DFT results

When NaCaSb (space group P-62m) is calculated with r2SCAN+rVV10, the V_zz(Ca) is 1.76 10²¹ V/m², the field-gradient asymmetry (V_xx − V_yy)/V_zz at the Ca nucleus is 0.12, the frequency of the highest ⁴³Ca NQR transition is 0.37 MHz and the ⁴³Ca quadrupolar coupling constant is 1.73 MHz.